Relaxed structures from a DFT study of an SnS-type monolayer of SnSiSeTe (Si and Te above, Sn and Se below)

They can include metastable forms, forms that only their symmetry keeps from distorting, and reference structures, such as a clean host or a free molecule. Many lattices were held, and may come from another functional.

A free-standing sheet (1 Se, 1 Si, 1 Sn and 1 Te atoms), relaxed in r2SCAN+rVV10 with the lattice free:
4
Lattice="4.4713 0 0 0 4.1083 0 0 0 17" pbc="T T F"
Sn 2.684 2.054 7.079
Se 0.093 0 7.302
Si 0.344 0 9.704
Te 2.163 2.054 9.936

A free-standing sheet (1 Se, 1 Si, 1 Sn and 1 Te atoms), relaxed in r2SCAN+rVV10:
4
Lattice="4.4713 0 0 0 4.1083 0 0 0 17" pbc="T T F"
Sn 2.439 2.054 7.124
Se 0.203 0 7.255
Si 0.203 0 9.639
Te 2.439 2.054 9.973

A free-standing sheet (1 Se, 1 Si, 1 Sn and 1 Te atoms), relaxed in r2SCAN+rVV10:
4
Lattice="4.4713 0 0 0 4.1083 0 0 0 17" pbc="T T F"
Sn 2.684 2.054 7.07
Se 0.093 0 7.296
Si 0.344 0 9.698
Te 2.163 2.054 9.928

A free-standing sheet (1 Se, 1 Si, 1 Sn and 1 Te atoms), relaxed in r2SCAN+rVV10:
4
Lattice="4.4713 0 0 0 4.1083 0 0 0 17" pbc="T T F"
Se 1.196 0 6.869
Sn 2.823 2.054 7.894
Si 0.043 0 8.934
Te 1.222 2.054 10.304

A free-standing sheet (1 Se, 1 Si, 1 Sn and 1 Te atoms), relaxed in r2SCAN+rVV10 with the lattice free:
4
Lattice="4.2093 0 0 0 4.2093 0 0 0 17" pbc="T T F"
Sn 2.296 2.105 7.107
Se 0.191 0 7.254
Si 0.191 0 9.651
Te 2.296 2.105 9.979

A free-standing sheet (1 Se, 1 Si, 1 Sn and 1 Te atoms), relaxed in r2SCAN+rVV10 with the lattice free:
4
Lattice="4.242 0.0215 0 0.0215 4.242 0 0 0 17" pbc="T T F"
Sn 2.425 2.234 7.097
Se 0.162 4.191 7.265
Si 0.274 0.082 9.667
Te 2.194 2.002 9.963

A free-standing sheet (1 Se, 1 Si, 1 Sn and 1 Te atoms), relaxed in r2SCAN+rVV10:
4
Lattice="4.4713 0 0 0 4.1083 0 0 0 17" pbc="T T F"
Sn 2.439 2.193 7.111
Se 0.203 4.043 7.266
Si 0.203 0.105 9.658
Te 2.439 1.876 9.957

A free-standing sheet (1 Se, 1 Si, 1 Sn and 1 Te atoms), relaxed in r2SCAN+rVV10 while held at one point of the path of reversal:
4
Lattice="4.4713 0 0 0 4.1083 0 0 0 17" pbc="T T F"
Sn 2.268 2.039 7.077
Se 0.196 0.005 7.256
Si 0.449 4.107 9.661
Te 2.371 2.066 9.948

A free-standing sheet (1 Se, 1 Si, 1 Sn and 1 Te atoms), relaxed in r2SCAN+rVV10:
4
Lattice="4.4713 0 0 0 4.1083 0 0 0 17" pbc="T T F"
Sn 2.195 2.054 7.071
Se 0.314 0 7.295
Si 0.062 0 9.697
Te 2.714 2.054 9.928

A free-standing sheet (1 Se, 1 Si, 1 Sn and 1 Te atoms), relaxed in r2SCAN with the lattice free:
4
Lattice="4.6229 0 0 0 4.079 0 0 0 17" pbc="T T F"
Sn 2.825 2.04 7.059
Se 0.072 0 7.32
Si 0.375 0 9.719
Te 2.191 2.04 9.902

A free-standing sheet (1 Se, 1 Si, 1 Sn and 1 Te atoms), relaxed in r2SCAN:
4
Lattice="4.6229 0 0 0 4.079 0 0 0 17" pbc="T T F"
Sn 2.522 2.04 7.157
Se 0.21 0 7.275
Si 0.21 0 9.649
Te 2.522 2.04 9.997

A free-standing sheet (1 Se, 1 Si, 1 Sn and 1 Te atoms), relaxed in r2SCAN:
4
Lattice="4.6229 0 0 0 4.079 0 0 0 17" pbc="T T F"
Sn 2.824 2.039 7.093
Se 0.073 0 7.35
Si 0.375 0 9.749
Te 2.191 2.04 9.936

A free-standing sheet (1 Se, 1 Si, 1 Sn and 1 Te atoms), relaxed in r2SCAN:
4
Lattice="4.6229 0 0 0 4.079 0 0 0 17" pbc="T T F"
Sn 2.222 2.04 7.079
Se 0.263 0 7.303
Si 0.549 0 9.727
Te 2.429 2.04 9.968

A free-standing sheet (1 Se, 1 Si, 1 Sn and 1 Te atoms), relaxed in r2SCAN:
4
Lattice="4.6229 0 0 0 4.079 0 0 0 17" pbc="T T F"
Se 1.252 0 6.883
Sn 2.906 2.04 7.912
Si 0.058 0 8.915
Te 1.248 2.04 10.29

A free-standing sheet (1 Se, 1 Si, 1 Sn and 1 Te atoms), relaxed in r2SCAN with the lattice free:
4
Lattice="4.2274 0 0 0 4.2274 0 0 0 17" pbc="T T F"
Sn 2.306 2.114 7.13
Se 0.192 0 7.276
Si 0.192 0 9.673
Te 2.306 2.114 9.999

A free-standing sheet (1 Se, 1 Si, 1 Sn and 1 Te atoms), relaxed in r2SCAN with the lattice free:
4
Lattice="4.2679 0.0276 0 0.0276 4.2679 0 0 0 17" pbc="T T F"
Sn 2.457 2.264 7.118
Se 0.165 4.213 7.29
Si 0.28 0.087 9.691
Te 2.197 2.005 9.979

A free-standing sheet (1 Se, 1 Si, 1 Sn and 1 Te atoms), relaxed in r2SCAN:
4
Lattice="4.6229 0 0 0 4.079 0 0 0 17" pbc="T T F"
Sn 2.522 2.209 7.149
Se 0.21 4.014 7.287
Si 0.21 0.089 9.663
Te 2.522 1.846 9.979

A free-standing sheet (1 Se, 1 Si, 1 Sn and 1 Te atoms), relaxed in r2SCAN while held at one point of the path of reversal:
4
Lattice="4.6229 0 0 0 4.079 0 0 0 17" pbc="T T F"
Sn 2.275 2.036 7.067
Se 0.267 0.001 7.268
Si 0.526 0.001 9.691
Te 2.396 2.04 9.957

A free-standing sheet (1 Se, 1 Si, 1 Sn and 1 Te atoms), relaxed in r2SCAN:
4
Lattice="4.6229 0 0 0 4.079 0 0 0 17" pbc="T T F"
Sn 2.218 2.04 7.081
Se 0.348 0 7.337
Si 0.045 0 9.736
Te 2.852 2.04 9.923

A free-standing sheet (1 Se, 1 Si, 1 Sn and 1 Te atoms), relaxed in PBEsol with the lattice free:
4
Lattice="4.2245 0 0 0 4.1444 0 0 0 17" pbc="T T F"
Sn 2.397 2.072 7.127
Se 0.136 0 7.235
Si 0.292 0 9.646
Te 2.167 2.072 9.991

A free-standing sheet (1 Se, 1 Si, 1 Sn and 1 Te atoms), relaxed in PBEsol:
4
Lattice="4.2245 0 0 0 4.1444 0 0 0 17" pbc="T T F"
Sn 2.304 2.072 7.079
Se 0.192 0 7.169
Si 0.192 0 9.575
Te 2.304 2.072 9.939

A free-standing sheet (1 Se, 1 Si, 1 Sn and 1 Te atoms), relaxed in PBEsol:
4
Lattice="4.2245 0 0 0 4.1444 0 0 0 17" pbc="T T F"
Sn 2.397 2.072 7.068
Se 0.136 0 7.176
Si 0.293 0 9.586
Te 2.167 2.072 9.932

A free-standing sheet (1 Se, 1 Si, 1 Sn and 1 Te atoms), relaxed in PBEsol:
4
Lattice="4.2245 0 0 0 4.1444 0 0 0 17" pbc="T T F"
Se 1.095 0 6.853
Sn 2.689 2.072 7.838
Si 0.019 0 8.99
Te 1.19 2.072 10.319

A free-standing sheet (1 Se, 1 Si, 1 Sn and 1 Te atoms), relaxed in PBEsol with the lattice free:
4
Lattice="4.1662 0 0 0 4.1662 0 0 0 17" pbc="T T F"
Sn 2.272 2.083 7.077
Se 0.189 0 7.169
Si 0.189 0 9.576
Te 2.272 2.083 9.941

A free-standing sheet (1 Se, 1 Si, 1 Sn and 1 Te atoms), relaxed in PBEsol with the lattice free:
4
Lattice="4.1781 0.0084 0 0.0084 4.1781 0 0 0 17" pbc="T T F"
Sn 2.331 2.141 7.072
Se 0.165 4.145 7.173
Si 0.255 0.065 9.582
Te 2.205 2.015 9.936

A free-standing sheet (1 Se, 1 Si, 1 Sn and 1 Te atoms), relaxed in PBEsol:
4
Lattice="4.2245 0 0 0 4.1444 0 0 0 17" pbc="T T F"
Sn 2.304 2.139 7.073
Se 0.192 4.098 7.173
Si 0.192 0.09 9.582
Te 2.304 1.962 9.935

A free-standing sheet (1 Se, 1 Si, 1 Sn and 1 Te atoms), relaxed in PBEsol while held at one point of the path of reversal:
4
Lattice="4.2245 0 0 0 4.1444 0 0 0 17" pbc="T T F"
Sn 2.313 2.072 7.076
Se 0.156 0 7.171
Si 0.27 0 9.578
Te 2.253 2.072 9.937

A free-standing sheet (1 Se, 1 Si, 1 Sn and 1 Te atoms), relaxed in PBEsol while held at one point of the path of reversal:
4
Lattice="4.2245 0 0 0 4.1444 0 0 0 17" pbc="T T F"
Sn 2.304 2.137 7.082
Se 0.191 4.099 7.181
Si 0.193 0.089 9.59
Te 2.305 1.964 9.944

A free-standing sheet (1 Se, 1 Si, 1 Sn and 1 Te atoms), relaxed in LDA with the lattice free:
4
Lattice="4.1855 0 0 0 4.1158 0 0 0 17" pbc="T T F"
Sn 2.372 2.058 7.128
Se 0.136 0 7.244
Si 0.282 0 9.645
Te 2.156 2.058 9.983

A free-standing sheet (1 Se, 1 Si, 1 Sn and 1 Te atoms), relaxed in LDA:
4
Lattice="4.1855 0 0 0 4.1158 0 0 0 17" pbc="T T F"
Sn 2.283 2.058 7.083
Se 0.19 0 7.182
Si 0.19 0 9.579
Te 2.283 2.058 9.934

A free-standing sheet (1 Se, 1 Si, 1 Sn and 1 Te atoms), relaxed in LDA:
4
Lattice="4.1855 0 0 0 4.1158 0 0 0 17" pbc="T T F"
Sn 2.371 2.058 7.073
Se 0.136 0 7.188
Si 0.283 0 9.589
Te 2.156 2.058 9.928

A free-standing sheet (1 Se, 1 Si, 1 Sn and 1 Te atoms), relaxed in LDA:
4
Lattice="4.1855 0 0 0 4.1158 0 0 0 17" pbc="T T F"
Se 1.078 0 6.867
Sn 2.669 2.058 7.826
Si 0.006 0 9
Te 1.194 2.058 10.306

A free-standing sheet (1 Se, 1 Si, 1 Sn and 1 Te atoms), relaxed in LDA with the lattice free:
4
Lattice="4.1356 0 0 0 4.1356 0 0 0 17" pbc="T T F"
Sn 2.256 2.068 7.081
Se 0.188 0 7.181
Si 0.188 0 9.579
Te 2.256 2.068 9.936

A free-standing sheet (1 Se, 1 Si, 1 Sn and 1 Te atoms), relaxed in LDA with the lattice free:
4
Lattice="4.1455 0.0068 0 0.0068 4.1455 0 0 0 17" pbc="T T F"
Sn 2.31 2.122 7.076
Se 0.163 4.113 7.185
Si 0.248 0.06 9.585
Te 2.192 2.004 9.931

A free-standing sheet (1 Se, 1 Si, 1 Sn and 1 Te atoms), relaxed in LDA:
4
Lattice="4.1855 0 0 0 4.1158 0 0 0 17" pbc="T T F"
Sn 2.283 2.122 7.077
Se 0.19 4.07 7.185
Si 0.19 0.083 9.585
Te 2.283 1.956 9.93

A free-standing sheet (1 Se, 1 Si, 1 Sn and 1 Te atoms), relaxed in LDA while held at one point of the path of reversal:
4
Lattice="4.1855 0 0 0 4.1158 0 0 0 17" pbc="T T F"
Sn 2.295 2.058 7.08
Se 0.157 0 7.183
Si 0.26 0 9.581
Te 2.236 2.058 9.932

A free-standing sheet (1 Se, 1 Si, 1 Sn and 1 Te atoms), relaxed in LDA while held at one point of the path of reversal:
4
Lattice="4.1855 0 0 0 4.1158 0 0 0 17" pbc="T T F"
Sn 2.282 2.119 7.087
Se 0.189 4.071 7.194
Si 0.191 0.083 9.593
Te 2.284 1.958 9.94

A free-standing sheet (3 Se, 3 Si, 3 Sn and 3 Te atoms), loosely relaxed in r2SCAN+rVV10:
12
Lattice="13.414 0 0 0 4.1083 0 0 0 17" pbc="T T F"
Sn 11.786 2.328 5.944
Se 0.184 0.298 6.134
Sn 6.634 1.973 6.44
Se 8.561 4.079 6.359
Se 4.023 0.02 7.198
Sn 1.588 0.602 8.398
Si 9.171 0.005 8.657
Te 10.961 2.081 8.753
Si 4.984 3.934 9.22
Te 6.69 1.948 9.425
Si 1.172 2.711 9.922
Te 3.382 3.373 11.075
